First-principles data

GeSn6C (P3m1, No. 156), +1.2% biaxial strain in the (0001) plane | HSE06 | DOS near E_F (about ±0.2 eV) 0.210 states/eV per atom | strain energy per atom 2.597 meV/atom | mean in-plane stress (negative in compression) 1.185 GPa
Ni2AuSn (Cmcm) | r2SCAN-L | DOS near E_F (about ±0.2 eV) 0.544 states/eV per atom